RPBE//rev-vdW-DF2 run on SiH₃N(CH₃)₂(ads) → SiH₂N(CH₃)₂(ads) + H(ads) on Si-terminated PtSi(011), axes b < a < c, at an Cl precoverage of 6.3 nm⁻², slab cell with a surface area of 1.58 nm² (remark: it binds differently on the clean surface) finished: transition-state destabilization relative to the clean surface, both energies referenced to the gas (positive = less stable) = 2.34 eV
transition-state theory on HSE06-D3(BJ)//r2SCAN+rVV10 with a ωB97M-V cluster correction run on otherwise H-covered diamond(111) surface, reaction NH2* → NH* + H* (decomposition of an adsorbed fragment; the group's H moves to a surface C atom that is two bonds from its site) at two neighbouring top atoms (C-NH2 and bare C), A_cell = 0.88 nm² (remark: r2SCAN+rVV10 missed its lab check on barriers) finished: decimal log of the per-second rate constant for surmounting the reaction barrier at 700 °C = 5.5, decimal log of the per-second rate constant for surmounting the reaction barrier at 900 °C = 6.8, decimal log of the per-second rate constant for surmounting the reaction barrier at 1100 °C = 7.7
RPBE//r2SCAN+rVV10 run on reconstructed α-cristobalite SiO₂(101) with NH₂, after adsorbing 1.2 HF per nm², reaction HF(g) → HF(surface, split or whole), 1.63 nm² slab cell (remark: not checked against measurements; the surface is metastable, as it has a lower form) finished: mean energy change of the reaction on going from zero to this coverage = -1.03 eV, incremental reaction energy, averaged from 0.6 per nm² up to this coverage = -1.02 eV
r2SCAN ΔSCF run on amorphous indium gallium oxide with an atomic In:Ga ratio of 2:1, O atom (neighbours Ga at 1.95 Å (which has 4 O), In at 2.23 Å (6 O), In at 2.24 Å (5 O), In at 2.35 Å (6 O); 2.42 Å from the defect) at an O vacancy (charge 0; the missing O was bonded to 2 In and 1 Ga; nearest metals In at 1.9 Å, In at 2.1 Å, Ga at 2.2 Å, In at 3.6 Å and In at 3.6 Å) (remark: not checked against measurements; a learned potential made the glass; it may ionize in a larger cell) finished: O 1s core-level binding energy shift relative to the O average in the defect-free film = 0.12 eV
rev-vdW-DF2//r2SCAN+rVV10 run on fluorinated monoclinic ZrO2(-111), with 18.0 F per nm², reaction Zr* + F* + CH3OH(g) → Zr(OCH3)* + HF(g) at a top Zr atom (originally bonded to 6 F; already out on the surface, 6.4 Å from its lattice site), in a rebuilt form of the surface, 1.33 nm² cell (remark: not checked against measurements; includes a rearrangement of the surface; the surface has many rebuilt forms, and lower ones may exist; the surface is metastable, as it has a lower form) finished: reaction energy of the ligand uptake step = 0.46 eV
r2SCAN+rVV10 run on S-substituted polar orthorhombic ZrO₂ (Pca2_1) with S on 3.12% of the anion sites, stress-free Zr₃₂O₆₂S₂ supercell, uniform polarization switching with interchange of the polar and nonpolar layers (remark: not checked against measurements) finished: ΔEsw (switching barrier) = 77.5 meV per formula unit, energy of the switched state relative to the initial state, with the dopant sites unchanged = 38.6 meV per formula unit, half of the polarisation reversal 2P_s along the c-axis = 54.8 μC/cm2
ωB97M-V/SMD//B3LYP-D4 with no outer waters run on the aqueous conversion of [Cu(C10H13N2O8)(H2O)]²⁻ (distorted tetrahedral, singlet, ligand bound by 1 amine N and 2 carboxyl O, protonated at amine N) to [Cu(C10H13N2O8)]²⁻ (tetrahedral, singlet, ligand bound by 1 amine N and 3 carboxyl O, protonated at amine N), balanced by liquid water; ligand, in any protonation state: ethylenediaminetetraacetate (remark: not checked against measurements) finished: standard Gibbs energy change at 25 °C = -4.4 kJ mol⁻¹
optB86b-vdW on r2SCAN geometries run on Ni₂Al₃ (P3̄m1), vacancy-mediated In diffusion, initial configuration In on Ni site plus V(Ni), ground-state pair has In shifted to the Al site (remark: not checked against measurements; an upper bound; activation energies built on it missed their lab check) finished: activation energy for migration within the (001) plane = 2.40 eV, Em (3D), upper bound = 2.76 eV, maximum saddle-point energy of the dopant-moving jumps, with the lowest dopant–vacancy pair as zero = 1.80 eV
r2SCAN+rVV10//rev-vdW-DF2 run on reaction Ru(acac)2(CO)2* → Ru(acac)(CO)2* + acac* on Al-terminated RuAl(100) precovered with 1.9 acac per nm², 1.61 nm² cell, acac: acetylacetonate (remark: the same calculation in rev-vdW-DF2 missed its lab check on clean surfaces' barriers; the barrier may be far too high, as the path may not begin at the reactant's lowest pose; any barrier to entering the layer is left out) finished: transition-state energy referenced to the vapor-phase reactant = -2.48 eV
r2SCAN + one-dimensional multiphonon theory with HSE06 coupling run on m-zirconia, Ir-on-Zr substitution (Ir_Zr), total magnetic moment 2 μB for q = +1 and 1 μB for q = 0 (remark: the spin is unsure; the host also self-traps holes; depends on where the coupling is taken; such values missed their lab check badly, and real capture can be far faster) finished: direct multiphonon hole capture cross-section at 300 K, charge state 0 = 1.1e-16 cm²
HSE run on C-type Dy2O3, Ni on Dy's site, on the 8a site with 6 O neighbours at a mean 2.28 Å finished: r_min(Ni–O), charge state q = -2 = 1.99 angstrom, distance of the Ni atom from the lattice site, charge -2 = 0.98 angstrom
r2SCAN+rVV10 with HSE06 band edges run on rhombohedral Bi2Se3 (R-3m), Ge on Bi's site, in the growth that favours it most, with chemical potentials relative to the elements of -0.07 eV for Ge and -0.47 eV for Bi (remark: not checked against measurements) finished: defect formation energy at the valence band maximum (q = +1) = 0.42 eV, defect formation energy at the valence band maximum (q = 0) = 0.84 eV, defect formation energy at the valence band maximum (q = -1) = 0.90 eV, defect formation energy E^f for a mid-gap Fermi level = 0.49 eV
rev-vdW-DF2 run on an adlayer of atomic Cl on Al/Cu-terminated η2-CuAl(001) (axes b < c < a), 1.23 nm² cell (remark: not checked against measurements; the surface itself rearranges; may be far too high, as forms that rebuild the surface were set aside) finished: ΔEf per adsorbate at 10.6 nm^-2 vs. Cl₂(g), mean = -2.06 eV
HISS run on P_Si near the SiO₂/Si₃N₄ interface, 0.9 Å into the amorphous SiO2 from interface 2, at a site bonded to 1 N + 3 O, Fermi level at the VBM of amorphous Si3N4, against black P and Si (remark: one site in one model; not checked against measurements) finished: formation energy of the defect with charge q = +1 = 0.66 eV, formation energy of the defect with charge q = 0 = 3.87 eV, formation energy of the defect with charge q = -1 = 6.72 eV
r²SCAN run on bromellite (beryllium oxide), Au interstitial (Auᵢ) (remark: this charge state isn't settled) finished: Bader charge of the Au atom in charge state -2 = -1.59 e, Bader charge of the Au atom in charge state -3 = -2.26 e, Bader charge of the Au atom in charge state -5 = -3.64 e
HSE run on BN (boron nitride) (F4̄3m), S-C pair (S_N–C_N), charge +1, spin 1/2, about Cs symmetry, nucleus: C with 4 B at 1.57 to 1.70 Å, part of the defect and with the most spin finished: A(¹³C) principal value (smallest in magnitude) = -25.1 MHz, intermediate-magnitude principal value of the ¹³C hyperfine tensor = -25.2 MHz, largest-magnitude principal value of the ¹³C hyperfine tensor = 102 MHz, core-polarization correction to the ¹³C Fermi-contact hyperfine coupling = -47.4 MHz
rev-vdW-DF2//r2SCAN+rVV10 run on iridium (100) surface, bare before adsorption, with 13.6 × 10¹⁴ Br atoms/cm² adsorbed, removal of one surface atom as IrBr(g), 1.18 nm² slab cell (remark: not checked against measurements; a rebuilt layer, which a real surface needn't reach; an upper bound) finished: E_removal (easiest site found, any ligands from the surface) = 5.73 eV
r2SCAN+rVV10 run on hydroxylated α-Al2O3(0001), with 15.3 bridging OH per nm², F atom (in a molecule with no bond to the surface; bonded to Cl) of intact adsorbed ClF3, coverage 0.73 per nm² finished: bonded F–Cl distance = 1.69 angstrom, height along the surface normal, measured from the adsorbate-free slab's topmost heavy atom = 3.9 angstrom
HSE run on zinc-blende SiGe (F-43m), Ir on Si's site, an ordered alloy, net spin 0 μB at charge +1 and 1 μB at charge 0 (remark: such values missed their lab check) finished: relaxation energy in charge state +1, from the equilibrium geometry of charge state 0 = 0.13 eV, HR factor, q = +1, starting at the q = 0 geometry = 9.9, ħΩ (charge +1, +1/0 configuration coordinate) = 13 meV, relaxation energy in charge state 0, from the equilibrium geometry of charge state +1 = 0.12 eV, HR factor, q = 0, starting at the q = +1 geometry = 9.7, ħΩ (charge 0, +1/0 configuration coordinate) = 13 meV
harmonic transition-state theory on r2SCAN+rVV10//rev-vdW-DF2 run on the reaction HCOOH* → CHOH* + O* on Rh(111) precovered with 1.9 acac per nm², 1.57 nm² cell, acac: acetylacetonate (remark: the same calculation in rev-vdW-DF2 missed its lab check on clean surfaces' barriers; the barrier may be too high, as the path starts above the reactants' lowest state; the slab's lower magnetic state isn't used) finished: log10(kf/s⁻¹) at 200 °C = 0.7, log10(kf/s⁻¹) at 300 °C = 2.7, log10(kf/s⁻¹) at 400 °C = 4.2, log10 of the reverse rate constant in s⁻¹ at 300 °C, per site at unit coverages = 4.5, base-10 logarithm of the reaction probability per incident gas molecule at 300 °C, if not blocked by the layer = -5.5
ωB97M-V//r2SCAN+rVV10 run on bare rutile SnO2(110), ligand transfer O* + TiF4 → O-TiF3* + F*, which hands F to a top Sn atom (originally bonded to 5 O), 1.29 nm² cell (remark: not checked against measurements; sensitive to the slab's thickness) finished: adsorption energy E_ads prior to reaction, with negative values for exothermic adsorption = -2.25 eV, reaction energy from the separated reactants to the product = -2.21 eV
r2SCAN+rVV10 run on HfO₂(1̄11) (monoclinic, hydroxylated, 2.3 terminal OH + 2.3 bridging OH + 2.3 H₂O per nm²), surface O atom (bonded to 3 Hf, and to Hf of the adsorbate; 1.5 Å below the adsorbate-free surface's top heavy atom) beside reacted Hf(NMe2)4 (split into C6H19HfN3 (with H from the slab, on Hf and O) and C2H7N (with H from the slab, with no bond to the surface)), coverage = 0.76/nm2 (remark: other products may be lower) finished: shortest O–Hf bond length = 2.20 angstrom, d_max(O–Hf) = 2.36 angstrom, O(surface)-Hf(adsorbate) bond distance = 2.18 angstrom
r²SCAN run on CuAl₂ (copper dialuminide) (I4/mcm), Mn_Cu-H_i pair, θ structure, 96-site cell, d = 3.39 Å, 1 host atom neighbouring both, H with 2 Al neighbours (remark: the functionals find different magnetic states) finished: local magnetic moment on Mn = 2.75 μB, local magnetic moment on H = 0.00 μB
r²SCAN run on Mo₃Al (Pm3̄n), vacancy-mediated Ca diffusion, occupying the Mo lattice site, associated with a missing Mo atom finished: net atomic charge of Ca from Bader analysis, lowest-energy state = 1.21 e, magnetic moment of the calcium atom in the minimum-energy configuration = 0 μB, defect relaxation volume in the ground state = 5.1 Å³, closest Ca-Al contact in the lowest-energy structure = 2.73 angstrom, closest Ca-Mo contact in the lowest-energy structure = 2.97 angstrom